ThCr2Si2-type BaRu2As2 (I4/mmm) by r2SCAN meta-GGA => formation energy -0.81 eV per atom